| Formula | Theory | Result |
|---|---|---|
| interface between Mo (110) and MoN (10−11) | r2SCAN+rVV10 | work of separation 4.90 J/m²; work of adhesion (at most twice the metal's surface energy) 4.90 J/m²; contact angle 63 degrees; spacing 1.71 Å |
| cubic AlAs (111)A with a rhombohedral RbLuSe<sub>2</sub> (0001) overlayer | r2SCAN+rVV10 | work of separation 0.33 J/m²; shortest distance across 3.55 Å; interface dipole -2.17 eV |